First-principles data

crystal & space group & system & method & length of the most stretched Al–Sb bond at 0% tensile strain [Å] & length of the most stretched Al–Sb bond at 1% tensile strain [Å] & length of the most stretched Al–Sb bond at 2.5% tensile strain [Å] & length of the most stretched Al–Sb bond at 5% tensile strain [Å] & length of the most stretched Al–Sb bond at 7.5% tensile strain [Å] & length of the most stretched Al–Sb bond at 10% tensile strain [Å] \\
\hline
AlSb & F-43m & in tension along [100], other stresses relaxed & r2SCAN meta-GGA & 2.674 & 2.678 & 2.683 & 2.694 & 2.706 & 2.720 \\